Calculated properties

formula  symmetry  system  theory  remark  electron work function [eV]
monoclinic CrAlB3(010) surface  Cm, No. 8  8.8 Å slab  DFT (LDA)  doubtful  4.46